compound; symmetry; functional; remark; result
Ba6PdP2N; P21/c; HSE06; -; calculated energy gap 0.00 eV
LiBa2ReN4; P21/m; r2SCAN; -; "ratio of bulk modulus to shear modulus 2.11; P-wave velocity VP 4.13 km/s; transverse elastic wave velocity vt 2.23 km/s; Debye velocity 2.48 km/s; ΘD 286 K; κL,min 0.71 W m⁻¹ K⁻¹"
monoclinic Cd5MnBr12; C2/m; r²SCAN+U+rVV10; -; total magnetic moment per atom 0.00 μ_B/atom
cubic NaGdCu6O8; Pm-3; r2SCAN; -; formation enthalpy -1.30 eV per atom
trigonal LiNpBe2H8; P-3m1; r2SCAN; -; me* 0.83 m0
orthorhombic CsLaCuF6; Imma; r²SCAN+U; -; "number of electrons in occupied 3d states per Cu atom 9.1; normalized first moment of the occupied Cu 3d projected density of states about the VBM -2.61 eV; number of electrons in occupied 2p states per F atom 5.6; normalized first moment of the occupied F 2p projected density of states about the VBM -2.62 eV"
monoclinic Sr2YRhO6; P21/c; r2SCAN; -; calculated energy gap 0.00 eV
triclinic BaCr2PaO8; P-1; r²SCAN+U; -; "number of electrons in occupied 5p states per Ba atom 5.9; normalized first moment of the occupied Ba 5p projected density of states about the VBM -12.23 eV; number of electrons in occupied 3d states per Cr atom 3.9; normalized first moment of the occupied Cr 3d projected density of states about the VBM -4.32 eV; number of electrons in occupied 6d states per Pa atom 1.6; normalized first moment of the occupied Pa 6d projected density of states about the VBM -4.85 eV"
monoclinic MnAu2Zn2; C2/m; r2SCAN; -; total magnetic moment per atom 0.00 μ_B/atom
hexagonal Ce3ZnAlS7; P63; r2SCAN; -; "energy separation to the next valence band of the same spin 0.00 eV; energy separation between the spin-up and spin-down valence-band maxima 1.27 eV"
tetragonal SrTi2Pt2; I4/mmm; r2SCAN; -; formation enthalpy -0.84 eV per atom
hexagonal SrBi; P63/mmc; r²SCAN+rVV10; -; "real relative permittivity (n² − k²) at 633 nm 5.4; imaginary part of the dielectric function at 633 nm 1.4"
CoS2; Pa-3; HSE06; -; calculated Eg (one spin channel) 3.02 eV
Fe2InO4; C2/m; r²SCAN+U; -; "electric field gradient Vzz at Fe 10.1 ×10²¹ V/m²; ηQ(Fe) 0.12; electric field gradient Vzz at In 9.23 ×10²¹ V/m²; ηQ(In) 0.01; In NQCC (absolute value) 172 MHz; max. NQR freq. (In) 28.7 MHz"
cubic TaNbFe2; Fm-3m; r2SCAN; -; total magnetic moment per atom 0.51 μ_B/atom
trigonal Sr6PtCu; P-31c; r2SCAN; metallic, and in good metals electrons carry most of the heat; "ratio of bulk modulus to shear modulus 1.82; P-wave velocity VP 2.89 km/s; transverse elastic wave velocity vt 1.63 km/s; Debye velocity 1.81 km/s; ΘD 153 K; κL,min 0.28 W m⁻¹ K⁻¹"
orthorhombic Sc6NbAl5; Immm; r2SCAN; -; "log-log slope of magnetic moment versus volume 0.91; incompressibility K 85.0 GPa"
tetragonal Mn4Ni2GeSi; P-4m2; r2SCAN; -; site-projected magnetic moment of Ni 0.06 Bohr magnetons
Tl3Tb2YTe6; C2/m; HSE06; 4f levels left out; "calculated direct band gap 1.65 eV; calculated Eg (with SOC) 0.84 eV; calculated direct band gap with SOC 1.41 eV"
double perovskite barium holmium niobate; -; r2SCAN; -; "electric field gradient Vzz at Ba 0.00 ×10²¹ V/m²; electric field gradient Vzz at Ho 0.00 ×10²¹ V/m²; electric field gradient Vzz at Nb 0.00 ×10²¹ V/m²; electric field gradient Vzz at O -1.16 ×10²¹ V/m²; ηQ(O) 0.00; O NQCC (absolute value) 0.721 MHz"
orthorhombic La4Pt3Ag; Pmm2; r2SCAN; -; V/N 26.1 Å³/atom
VRuAs; F-43m; r2SCAN; -; me* 0.54 m0
EuYbInS4; Pnma; r²SCAN+rVV10; -; calculated Eg (with SOC) 0.00 eV
LaSb3Se6; P21/m; r²SCAN+rVV10; -; me* 0.38 m0
KPbCrF6; P-31c; r²SCAN+U; -; site-projected magnetic moment of Cr 2.42 Bohr magnetons
monoclinic NiIrSb6; C2/m; r²SCAN+rVV10; -; "electric field gradient Vzz at Ni -1.87 ×10²¹ V/m²; ηQ(Ni) 0.63; Ni NQCC (absolute value) 7.32 MHz; max. NQR freq. (Ni) 3.90 MHz"
orthorhombic CaZn6Ga6; Immm; r2SCAN; -; density of states at the Fermi energy 0.25 per eV per atom
monoclinic NaTlCa2Cl8; P2/m; r²SCAN+rVV10; -; "energy above the convex hull 24 meV/atom; cohesive energy per atom 3.59 eV per atom; ρ_calc 3.08 g/cm^3; formation enthalpy with spin-orbit coupling -2.043 eV per atom"
orthorhombic Ti4Nb3Rh; Pmmm; r2SCAN; -; density of states at the Fermi energy 1.32 per eV per atom
monoclinic BiIn2GaS6; C2/c; r²SCAN+rVV10; -; formation enthalpy -0.62 eV per atom
orthorhombic Eu3Ga5; Cmcm; r2SCAN; -; "elastic constant C44 28.4 GPa; elastic constant C55 51.7 GPa; elastic constant C66 38.2 GPa"
rhombohedral YCuGa2; R-3m; r2SCAN; -; "plasma energy 5.36 eV; Fermi velocity vF (rms) 7.76 ×10⁵ m/s; figure of merit ρ0λ 13.6 ×10⁻¹⁶ Ω m²; minimum plasma energy ħω_p 4.75 eV; largest principal value of ωp 5.64 eV; product of resistivity and electron mean free path along the most favourable axis 12.3 ×10⁻¹⁶ Ω m²"